DFT results

| crystal | symmetry | functional | result |
|---|---|---|---|
| MnIr5Al6 | Cmmm | r²SCAN | sizes of spin moments (with spin-orbit coupling, Mn) 1.63 μB |
| GdAuSn | P6₃mc, #186 | r²SCAN | sizes of spin moments (with spin-orbit coupling, Gd) 7.08 μB |
| Zr2AuIn | Pmmm | r²SCAN | sizes of spin moments (with spin-orbit coupling, Zr) 0.43 μB |
| Ta₄Nb₄V | I4/mmm, #139 | r²SCAN | sizes of spin moments (with spin-orbit coupling, V) 1.64 μB |
| Fe₂RhAu | P4/mmm, #123 | r²SCAN | sizes of spin moments (with spin-orbit coupling, Fe) 3.27 μB; sizes of spin moments (with spin-orbit coupling, Rh) 0.81 μB; sizes of spin moments (with spin-orbit coupling, Au) 0.16 μB; net spin moment (with spin-orbit coupling) 7.22 μB per formula unit |
| TiNi₁₄Sb | P4/mmm, #123 | r²SCAN | sizes of spin moments (with spin-orbit coupling, Ti) 0.20 μB; net spin moment (with spin-orbit coupling) 6.44 μB per formula unit |
| WFe2Ni | I-4m2 | r²SCAN | sizes of spin moments (with spin-orbit coupling, W) 0.45 μB; sizes of spin moments (with spin-orbit coupling, Ni) 0.19 μB; net spin moment (with spin-orbit coupling) 3.33 μB per formula unit |
| CaW(PO₄)₂ | C2/m, #12 | r²SCAN+U | sizes of spin moments (with spin-orbit coupling, W) 0.91 μB |